Calculated properties

Compound & Symmetry & Theory & Result \\
\hline
PbZn$_{3}$Se$_{2}$Te$_{2}$ & R3m, rhombohedral & HSEsol & CBM effective mass 0.51 mₑ \\
In3Ga3AlP7 & R3m & SevenNet-l3i5 (machine-learned potential) & ΔH$_{f}$ -0.3 eV atom⁻¹ \\
BaSrGe & F-43m & DFT-PBEsol & volume 39 Å³/atom \\
LuRu$_{3}$B & Pm$\bar{3}$m, cubic & DFT (LDA) & near-Fermi-level density of states (DOS, window half-width ≈ 0.2 eV) 1.363 states/eV per atom; Voigt–Reuss–Hill shear modulus 105.5 GPa; Hill Young's modulus E$_{H}$ 275.4 GPa; c$_{11}$ 443.4 GPa; c$_{12}$ 132.0 GPa; c$_{44}$ 80.91 GPa \\